Formula; System; Functional; Remark; ¹⁷O quadrupolar coupling constant C_Q [MHz]
low-density amorphous structure of InGaZnO4 at 5.53 grams per cubic centimetre; "O atom (bonded to 2 In, 1 Ga and 1 Zn; 2.50 Å from the defect) at an O vacancy holding two H (charge +2; as one H on metal and a hydroxyl; the missing O was bonded to 4 In; nearest metals In at 2.3 Å, In at 2.3 Å, In at 2.3 Å, In at 2.6 Å and Ga at 3.6 Å)"; HSE06 on r2SCAN geometries; "such values missed their lab check; a learned potential made the glass"; 3.11